Computed values

formula, symmetry, case, functional, remark, principal value of A(⁶⁹Ga) closest to zero [MHz], intermediate-magnitude principal value of the ⁶⁹Ga hyperfine tensor [MHz], gallium-69 hyperfine parameter along the principal axis of strongest coupling [MHz]
wurtzite GaN, P63mc, "Sc on Ga's site next to a vacancy of Ga, charge -2, spin 1/2, about C1 symmetry, nucleus: Ga with 4 N at 1.92 to 1.96 Å, 1.92 Å from the atom with the most spin, the higher in isotropic coupling's size of 2 such", HSE06, the isotropic part lacks core polarization, -101, -104, -105